Computed values

the reaction Rh(CH2CHCHCH2)(Cp)* + H* → Rh(CH2CHCHCH2)* + CpH* on Rh(100) was studied in rev-vdW-DF2 (remark: this method puts whole depositions too far uphill; an adsorbate's ring lies on the surface, and has nearly left its metal), where its reaction energy (each species adsorbed separately) equals -0.03 eV.
Within r2SCAN+rVV10//rev-vdW-DF2, the surface reaction CH3CH2OH* → CH2CH2OH* + H* on the (111) face of iridium at an initial methylcyclopentadienyl (MeCp) coverage of 1.9 nm⁻² (A = 1.61 nm²) (remark: not checked against measurements) is found to have a reaction energy (each species adsorbed separately) of -0.24 eV.
the reaction Al(C2H5)I* → Al(C2H5)* + I* on Al-terminated D023-ZrAl3(110) was studied in optB88-vdW//rev-vdW-DF2 (remark: this method puts whole depositions too far uphill), where its reaction energy (each species adsorbed separately) equals -0.11 eV.
Within r2SCAN+rVV10//rev-vdW-DF2, the reaction Ni(tmeda)(C2H4)Cl* → Ni(tmeda)Cl* + C2H4* on Al-terminated NiAl(100) (tmeda: tetramethylethylenediamine) (remark: this method puts whole depositions too far uphill; a bond is so stretched that an adsorbate may be little more than its pieces) is found to have a reaction energy (each species adsorbed separately) of -1.93 eV.
Within rev-vdW-DF2, the step H2O* + Cl* → HCl* + OH* on Mo(110) with a preadsorbed Cl coverage of 5.3 nm⁻² (A = 1.12 nm²) (remark: not checked against measurements; the layer rearranges into a higher form than its reference, and a lower one may exist; an adsorbed state may be short-lived) is found to have a reaction energy (each species adsorbed separately) of 0.83 eV.
The reaction F* + H* → HF(g) (recombinative desorption) at the two atoms of one dimer (Si-F and Si-H) on otherwise clean Si(001)-2×1 (2.36 nm² cell) was studied in rev-vdW-DF2//r2SCAN+rVV10 (remark: not checked against measurements), where its reaction energy (to the separated products) equals 2.81 eV.